With r²SCAN+rVV10, we obtain for Tl6WO12 in No. 148 a theoretical density of 10.36 g/cm^3, an energy above the convex hull of competing phases of -14 meV/atom and an atomisation energy per atom of 4.12 eV per atom.

Calculations on YNiRh2Si2 in No. 74 with r²SCAN yield a theoretical density of 7.57 g/cm^3, an energy above the convex hull of competing phases of 11 meV/atom, an atomisation energy per atom of 5.84 eV per atom and a total DOS at the Fermi energy of 0.33 per eV per atom.

With r²SCAN, we obtain for C15 ScFe2 a theoretical density of 5.98 g/cm^3, an energy above the convex hull of competing phases of -75 meV/atom, an atomisation energy per atom of 4.61 eV per atom and a total DOS at the Fermi energy of 0.64 per eV per atom.

With r²SCAN, we obtain for Na2ZnGe in No. 63 a theoretical density of 3.35 g/cm^3, an energy above the convex hull of competing phases of -44 meV/atom, an atomisation energy per atom of 2.08 eV per atom and a total DOS at the Fermi energy of 0.06 per eV per atom.

With r²SCAN, we obtain for Gd3YV4O16 in No. 21 a theoretical density of 5.18 g/cm^3, an energy above the convex hull of competing phases of 1 meV/atom and an atomisation energy per atom of 6.61 eV per atom.

With r²SCAN+rVV10, we obtain for Cs2Pd3S4 in Fmmm a theoretical density of 5.08 g/cm^3, an energy above the convex hull of competing phases of -81 meV/atom and an atomisation energy per atom of 3.91 eV per atom. When Cs2Pd3S4 (C2/m) is measured, the density is 4.93 g/cm³ (pycnometry).

With r²SCAN, we obtain for Zr2RhCu in P21/m a theoretical density of 8.10 g/cm^3, an energy above the convex hull of competing phases of -12 meV/atom, an atomisation energy per atom of 5.71 eV per atom and a total DOS at the Fermi energy of 0.55 per eV per atom.

Calculations on AuSb3 in R-3m with r²SCAN+rVV10 yield a theoretical density of 9.15 g/cm^3, an energy above the convex hull of competing phases of 43 meV/atom, an atomisation energy per atom of 3.05 eV per atom and a total DOS at the Fermi energy of 0.45 per eV per atom.

With r²SCAN, we obtain for TmMg16Al12 in No. 217 a theoretical density of 2.57 g/cm^3, an energy above the convex hull of competing phases of 5 meV/atom and a total DOS at the Fermi energy of 0.38 per eV per atom.

With r²SCAN+rVV10, we obtain for Hg4BeIn2Te8 in No. 119 a theoretical density of 6.96 g/cm^3, an energy above the convex hull of competing phases of 16 meV/atom and an atomisation energy per atom of 2.43 eV per atom.

With r²SCAN, we obtain for NaNbO2 in No. 194 a theoretical density of 5.64 g/cm^3, an energy above the convex hull of competing phases of -88 meV/atom and an atomisation energy per atom of 5.76 eV per atom.

With r²SCAN, we obtain for RbHfF5 in Cmce a theoretical density of 5.71 g/cm^3, an energy above the convex hull of competing phases of -24 meV/atom and an atomisation energy per atom of 5.50 eV per atom.